Simulation summary

The initial uptake of tetrakis(dimethylamido)hafnium with no inhibitor on Mo(110), with half a layer of O in threefold hollows (2×1) versus amorphous HfO2 with 6.7 OH per nm² (gas-phase precursor at a pressure of 10 Pa) was studied in transition-state theory on r²SCAN+rVV10 (no better than guessing on published processes) (remark: this method missed its lab check on sticking probabilities; first steps on ideal surfaces, not a film's selectivity; one patch of a glass that a learned potential made; this approach missed its lab check on selectivity; uptake on O-covered Mo may be too high), where its log10 of the uptake rate on O-covered Mo over that on HfO2 (150 °C) equals 0.0, its log10 of the uptake rate on O-covered Mo over that on HfO2 (250 °C) equals 0.0 and its log10 of the uptake rate on O-covered Mo over that on HfO2 (350 °C) equals 0.0.